Computed values

Q: What does DFT-LDA give for Bi on the Se site (Bi_{Se}) in WMo3S6Se2 (Pmm2) (substituted fraction x = 1/4) (remark: doubtful)?
A: The total magnetic moment per cell is 0.004 Bohr magnetons and the largest local spin magnetic moment μ_spin is 0.000 Bohr magnetons.

Task: estimate the DFT-LDA result for Zn on the Ga site (Zn_{Ga}) (site 3 of 6) in a sheet of Ga6SeS5 (substituted fraction x = 1/18) (remark: doubtful).
Answer: total magnetic moment per cell 0.500 Bohr magnetons and largest local spin magnetic moment μ_spin 0.055 Bohr magnetons

Task: estimate the GGA-PBEsol result for P on the O site (P_{O}) (next to 3 Sn) in Zn2Sn3O8 (P6_3mc) (substituted fraction x = 1/16).
Answer: total magnetic moment per cell 0.977 Bohr magnetons and largest local spin magnetic moment μ_spin 0.220 Bohr magnetons

Task: estimate the DFT-LDA result for a neutral Rh vacancy (V_{Rh}) in CsCl-type ScRh (32-atom supercell) (remark: doubtful).
Answer: total magnetic moment per cell 0.002 Bohr magnetons and largest local spin magnetic moment μ_spin 0.000 Bohr magnetons

Q: What does GGA-PBEsol give for neutral antisite Zr on the Ba sublattice (Zr_{Ba}) in Ba2ZrHfO6 (P4/mmm) (30-atom supercell) (remark: doubtful: the moment doesn't fit the electron count, so bands are partly filled on this k-mesh)?
A: The total magnetic moment per cell is 1.7 Bohr magnetons and the largest local spin magnetic moment μ_spin is 0.797 Bohr magnetons.

Q: What does GGA-PBEsol give for a neutral Fe vacancy (V_{Fe}) in B2 CoFe (Pm-3m) (32-atom supercell)?
A: The total magnetic moment per cell is 67.83 Bohr magnetons and the largest local spin magnetic moment μ_spin is 2.724 Bohr magnetons.

Q: What does GGA-PBE give for a neutral Cu interstitial in ScZnInO4 (R3m) (28-atom cell) (remark: doubtful)?
A: The total magnetic moment per cell is 0.105 Bohr magnetons and the largest local spin magnetic moment μ_spin is 0.020 Bohr magnetons.

Q: What does r²SCAN+D3(BJ)-ATM give for a neutral H interstitial in Ba2BiTaO6 (Pm) (30-atom cell) (remark: doubtful: the moment doesn't fit the electron count, so bands are partly filled on this k-mesh)?
A: The total magnetic moment per cell is 0.668 Bohr magnetons and the largest local spin magnetic moment μ_spin is 0.183 Bohr magnetons.

Task: estimate the DFT-LDA result for Ge substituting for In in Sc2InN3 (P-3m1) (under +3% of biaxial strain in the (0001) plane ({111} on the underlying cubic axes), 1 in 4) (remark: doubtful).
Answer: total magnetic moment per cell 0.328 Bohr magnetons and largest local spin magnetic moment μ_spin 0.052 Bohr magnetons

Task: estimate the DFT-LDA result for Br on the S site (Br_{S}) (6-fold site) in CuCrS2 (copper chromium disulfide) (R3m) (substituted fraction x = 1/14) (remark: doubtful: the moment doesn't fit the electron count, so bands are partly filled on this k-mesh).
Answer: total magnetic moment per cell 21.74 Bohr magnetons and largest local spin magnetic moment μ_spin 3.305 Bohr magnetons

Q: What does r²SCAN give for Mn on the Li site (Mn_{Li}) (site 1 of 2) in β-lithium phosphate (Pmn2_1) (Mn doping level: 16.7%)?
A: The total magnetic moment per cell is 4 Bohr magnetons.

Q: What does DFT-LDA give for Ge on the Ga site (Ge_{Ga}) (site 1 of 4) in ordered GaSe0.75S0.25 (P3m1) (substituted fraction x = 1/16) (remark: doubtful: the moment doesn't fit the electron count, so bands are partly filled on this k-mesh)?
A: The total magnetic moment per cell is 0.556 Bohr magnetons and the largest local spin magnetic moment μ_spin is 0.105 Bohr magnetons.